When an O atom (bonded to 3 Ga at 1.78 to 1.92 Å) in a-InGaZnO₄ (defect-free, melt-quenched sample 3) is calculated with LAK on r²SCAN geometries (remark: such values missed their lab check; a learned potential made the glass), the nuclear quadrupole coupling constant C_Q of ¹⁷O is 4.63 MHz.